Computed values

1. amorphous In-Ga-O with In:Ga = 1:1, Ga atom (bonded to 4 O; 3.58 Å from the defect) at interstitial H (charge +1; as a hydroxyl; nearest metals Ga at 2.5 Å, In at 2.6 Å, Ga at 2.6 Å, Ga at 2.7 Å and In at 2.8 Å): DFT-r2SCAN (remark: such values missed their lab check; a learned potential made the glass; includes a lasting rearrangement of the glass) quadrupole coupling C_Q of ⁷¹Ga 13.6 MHz, field-gradient asymmetry η 0.87
2. AlN, Be_Al–Hᵢ, charge 0, C3v symmetry, atom: the defect's H, with 1 N as neighbours: DFT-r2SCAN distance H···N (to the nearest acceptor that the N-H faces) 2.45 Å, distance N···N (to the nearest acceptor that the N-H faces) 3.25 Å, angle N-H···N (to the nearest acceptor that the N-H faces) 136 degrees
3. amorphous indium gallium zinc oxide with an atomic ratio of In:Ga:Zn = 4:2:3, Zn atom (neighbours O at 1.91, 1.95 and 2.09 Å; H at 1.68 Å; nearest metal In at 3.03 Å; 1.68 Å from the defect) at an O vacancy holding one H (charge 0; as H on metal; the missing O was bonded to 1 In, 1 Ga and 2 Zn; nearest metals Zn at 1.8 Å, Ga at 1.9 Å, Zn at 2.1 Å, In at 2.6 Å and Zn at 3.3 Å): HSE06 on r2SCAN geometries (remark: a learned potential made the glass; it may ionize in a larger cell; this form is never the stable one in HSE06) net s spin on the atom (in its PAW sphere) 0.002 electrons, net p spin on the atom (in its PAW sphere) 0.007 electrons, net d spin on the atom (in its PAW sphere) 0.004 electrons
4. bare α-Al2O3(0001), band of the Al-O stretch of O bonded to Al and Hf (one mode per cell) at the reacting site after the step HfCl3* → HfCl2* + Cl* (earlier: HfCl4 dissociates at its bond to Cl), 1.4 nm² cell: r2SCAN+rVV10 (remark: not checked against measurements; other bonds also changed, which the equation doesn't show; the product may have lower forms; less sure, as it couples to atoms that were held) infrared intensity (per cell, field normal to the surface) 67 km/mol
5. hydroxylated β-Ga2O3(010), with 5.8 terminal OH and 5.8 bridging OH per nm², C atom (in C5H5Mg; bonded to H, 2 C and Mg; one of 5 alike) of the adsorbed product of the step O-H* + MgCp2 → O-Mg(C5H5)* + CpH, coverage 0.73 per nm²: r2SCAN ΔSCF on r2SCAN+rVV10 geometries (remark: not checked against measurements; the product may have lower forms) core-level C 1s binding-energy shift (relative to C bonded to H, 2 C and Mg in gaseous MgCp2) -1.14 eV, initial-state part of the C 1s shift (relative to C bonded to H, 2 C and Mg in gaseous MgCp2) -0.25 eV, final-state (screening) part of the C 1s shift (relative to C bonded to H, 2 C and Mg in gaseous MgCp2) -0.89 eV
6. Cu in place of Si at the coincidence heterointerface of tetragonal MoSi₂(110) and O-terminated trigonal α-quartz SiO₂(0001), solute occupying the most open Si site, one per 1.59 nm², surface cells matched 9:7, rotated by 19°, SiO₂ strained 4.4% and 4%: DFT-r2SCAN (remark: not checked against measurements; an idealized interface, with no sites tried inside the SiO2; the partner has distorted) segregation energy from a substitutional site in bulk MoSi2 (negative if bound) 0.05 eV
7. cubic BN, C_N–V_N, charge 0, Cs symmetry, atom: the defect's C, with 4 B as neighbours: HSE06 at r2SCAN's lattice single-atom (Einstein) wavenumber (stiffest axis, with all other atoms held) 1067 cm-1
8. amorphous Ga-Zn-O with Ga:Zn = 1:1, Ga atom (bonded to 4 O; 3.56 Å from the defect) at an O vacancy holding two H (charge +2; as one H on metal and a hydroxyl; the missing O was bonded to 2 Ga and 1 Zn; nearest metals Ga at 1.9 Å, Ga at 1.9 Å, Ga at 3.5 Å, Zn at 3.8 Å and Ga at 3.8 Å): LAK on r2SCAN geometries (remark: such values missed their lab check; a learned potential made the glass; includes a lasting rearrangement of the glass) quadrupole coupling C_Q of ⁷¹Ga -13.6 MHz
9. reaction Ru(Me-amd)2(CO)2* → Ru(Me-amd)2(CO)* + CO* on Ru(0001) precovered with 13.2 Al per nm², 1.59 nm² cell, Me-amd: N,N'-dimethylacetamidinate: harmonic transition-state theory on RPBE//rev-vdW-DF2 (remark: the surface itself rearranges; the search may have missed a lower arrangement of the layer; may be too fast, as any rise to the separated fragments isn't counted) log10 of the reaction probability per collision from the gas (300 °C) -39.2
10. amorphous indium gallium zinc oxide with an atomic ratio of In:Ga:Zn = 3:1:2, In atom (bonded to 6 O; 2.79 Å from the defect) at an O vacancy with one H 3.3 Å away (charge -1; as H on metal; the missing O was bonded to 3 In and 1 Zn; the metals nearest to the vacant site are In at 1.7 Å, In at 2.1 Å, In at 2.5 Å, In at 2.7 Å and Zn at 3.7 Å): DFT-r2SCAN (remark: such values missed their lab check, which had only other elements; a learned potential made the glass; it may ionize in a larger cell; metals trap two of the electrons, and in HSE06 such forms are almost never as stable as charge +1) quadrupole coupling C_Q of ¹¹⁵In -175 MHz, field-gradient asymmetry η 0.53
11. otherwise uncovered (110) surface of GaSb, reaction PH2* + H* → PH* + H2(g) (elimination from an adsorbed fragment; the group's H leaves with the other site's H) at two bonded surface atoms (Ga-PH2 and Sb-H), surface supercell of 1.58 nm²: transition-state theory on RPBE//r2SCAN+rVV10 (remark: not checked against measurements; a higher saddle may lie on the way) log10 of the rate constant of crossing the barrier in s⁻¹ (400 °C) 5.3, log10 of the rate constant of crossing the barrier in s⁻¹ (550 °C) 6.9, log10 of the rate constant of crossing the barrier in s⁻¹ (700 °C) 8.0
12. (101) surface of α-cristobalite SiO₂ with 4.9 Q³ silanols/nm², band of the bend of CH bonded to two C and Hf (mixed with the C-C stretch of CH bonded to two C and Hf; the highest in wavenumber of 5 such; 4 modes per cell) at the reacting site after the step O-Hf(C5H5)2Cl* + H2O → O-Hf(C5H5)2(OH)* + HCl (earlier: HfCp2Cl2 binds at O-H and loses Cl as HCl), simulation cell of 1.6 nm²: r2SCAN+rVV10 (remark: such values missed their lab check in r2SCAN+rVV10; the product may have lower forms) harmonic wavenumber (intensity-weighted mean) 1471 cm-1, harmonic wavenumber with D in place of H 1350 cm-1
13. Si, Te_Si–Oᵢ, charge +1, spin 1/2, about Cs symmetry, nucleus: Si with 4 Si at 2.35 to 2.36 Å, 5.75 Å from the atom with the most spin, mean of 2 alike, the higher in isotropic coupling's size of 2 such: PBEsol on HSE06 geometries (remark: probably depends on the cell's size; the isotropic part lacks core polarization) isotropic ²⁹Si hyperfine coupling a -22.6 MHz, axial ²⁹Si hyperfine coupling b (A∥ = a + 2b) -0.31 MHz
14. rutile TiO₂ [P4₂/mnm, No. 136], Ru_Ti defect, charge +3, spin 1/2, about Cs symmetry, nucleus: O with 1 Ru at 1.74 Å and 2 Ti at 2.19 to 2.20 Å, 1.74 Å from the atom with the most spin: r2SCAN on HSE06 geometries quadrupole coupling eQVzz/h of ¹⁷O -2.63 MHz, net spin on the atom (in its Voronoi cell) -0.010 electrons
15. bare monoclinic HfO2(-111), band of the umbrella of CH3 bonded to Si (2 modes per cell) at the reacting site after the step SiMe2(NMe2)2 → SiMe2(NMe2)* + NMe2*, 1.3 nm² cell: rev-vdW-DF2 (remark: not checked against measurements; the product may have lower forms) infrared intensity (per cell, field normal to the surface) 9.8 km/mol
16. Ge(111), with one Br on each top Ge atom, etch step (*Ge)2GeBr2 + HF(g) → (*Ge)GeBr2F + *GeH (HF breaking the Ge-Ge back bond; once the site has reacted with 1 Br2), 1.25 nm² cell: HSE06-D3(BJ)//r2SCAN+rVV10 (remark: not checked against measurements; an adsorbed atom starts beneath the surface; includes the strain of a crowded layer; its electronic state is in doubt) reaction energy (from the separated reactants to the product, at the best site found) -0.35 eV
17. one F atom on free-standing monolayer h-BN with a 21.8° tilt grain boundary of pentagons and heptagons containing B–B bonds, at the permeation transition state, relaxed defect with two inequivalent sides, one labeled upper: HSE06-D3(BJ) on r2SCAN+rVV10 geometries (remark: bonds of the sheet break open; the gap may be that of the cell's other boundary) calculated gap between the filled and empty levels at Γ (in a periodic sheet of 96 atoms) 2.26 eV
18. amorphous In-Ga-Zn oxide (In:Ga:Zn = 10:1:1), Zn atom (bonded to 3 O; to 4 O without the defect; 3.47 Å from the defect) at an O vacancy with one H 2.6 Å away (charge -1; as H on metal; the missing O was bonded to 3 In; the metals nearest to the vacant site are In at 1.9 Å, In at 2.2 Å, In at 2.3 Å, In at 2.9 Å and Zn at 3.2 Å): HSE06 on r2SCAN geometries (remark: such values missed their lab check; a learned potential made the glass; it may ionize in a larger cell; metals trap two of the electrons, and in HSE06 such forms are almost never as stable as charge +1) quadrupole coupling C_Q of ⁶⁷Zn 50.7 MHz
19. amorphous indium gallium zinc oxide with an atomic ratio of In:Ga:Zn = 2:1:2, O atom (of a hydroxyl; neighbours Ga at 1.96 Å (which has 5 O), In at 2.26 Å (6 O), In at 2.26 Å (6 O); H at 1.004 Å; 1.0 Å from the defect) at interstitial H (charge +1; as a hydroxyl; nearest metals Ga at 2.5 Å, Ga at 2.5 Å, Zn at 2.6 Å, In at 2.7 Å and In at 2.7 Å): r2SCAN with half a core hole (remark: such values missed their lab check; a learned potential made the glass; includes a lasting rearrangement of the glass) shift of the onset of the O K-edge absorption (relative to the same atom without the defect) 2.24 eV, shift of the centroid of the O K-edge absorption (relative to the same atom without the defect) 1.62 eV
20. amorphous In-Zn-O with In:Zn = 1:3, Zn atom (bonded to 4 O; 3.51 Å from the defect) at an O vacancy with one H 2.5 Å away (charge -1; as H on metal; the missing O was bonded to 1 In and 3 Zn; the metals nearest to the vacant site are Zn at 1.5 Å, Zn at 1.7 Å, In at 2.1 Å, Zn at 2.1 Å and Zn at 3.1 Å): DFT-r2SCAN (remark: such values missed their lab check; a learned potential made the glass; it may ionize in a larger cell; metals trap two of the electrons, and in HSE06 such forms are almost never as stable as charge +1) quadrupole coupling C_Q of ⁶⁷Zn 19.5 MHz, field-gradient asymmetry η 0.47
21. amorphous In-Ga-O with In:Ga = 3:1, Ga atom (bonded to 4 O; 3.81 Å from the defect) at an O vacancy (charge +2; the missing O was bonded to 3 In and 1 Ga; nearest metals In at 2.2 Å, Ga at 2.2 Å, In at 2.3 Å, In at 2.5 Å and In at 3.3 Å): DFT-r2SCAN (remark: such values missed their lab check; a learned potential made the glass; the structure isn't a minimum in HSE06) quadrupole coupling C_Q of ⁷¹Ga 13.3 MHz, field-gradient asymmetry η 0.83
22. the reaction SiH2Cl2* → SiH2Cl* + Cl* on Si-terminated PtSi(011) (axes b < a < c) precovered with 3.8 CH3 per nm², 1.58 nm² cell: rev-vdW-DF2 (remark: this method missed its lab check on clean surfaces' barriers) activation barrier from the adsorbed reactant 0.40 eV, reverse activation barrier from the separately adsorbed products 1.79 eV, energy of the transition state relative to the gas-phase reactant -0.03 eV, energy of the transition state less that on the clean surface, both relative to the gas -0.10 eV
23. amorphous ZrO2 on amorphous Al2O3, O atom (bonded to 3 Al at 1.77 to 1.84 Å; 2.6 Å from the defect's centre; 3.8 Å into the amorphous Al2O3 from the other interface) at an O vacancy (charge +2; 5.2 Å into the amorphous Al2O3 from the interface) in a stack: r2SCAN ΔSCF on HSE06 geometries (remark: atoms' shifts narrowly missed their lab check; one small model of the interface; includes a wider rearrangement of the stack; includes this model's interface dipole) core-level O 1s binding-energy shift (relative to the mean line inside the amorphous ZrO2 without the defect) 1.35 eV
24. clean GaN(10-10) slab, band of the Si-N stretch of N bonded to three Ga and Si (mixed with the symmetric Ga-N stretch of N bonded to three Ga and Si; one mode per cell) at the reacting site after the step SiMe3(NMe2) → SiMe3* + NMe2*, simulation cell of 1.0 nm²: DFT-PBEsol (remark: not checked against measurements; the product may have lower forms; rough, from few k-points) infrared intensity (per cell, summed over both in-plane directions) 0.8 km/mol